Computed values

formula, symmetry, theory, result
silicon phosphide (SiP), No. 164, PBEsol on HSE06 bands + SOC, "hole mobility at 300 K (in the basal plane) 99.31 cm²/(V s); hole mobility at 300 K (along c) 563.2 cm²/(V s); hole mobility at 300 K (in the strained plane, on average) 99.31 cm²/(V s); hole mobility at 300 K (normal to the strained plane) 563.2 cm²/(V s)"
ScInAl2N4, No. 115, PBEsol, elastic Debye temperature 558.5 K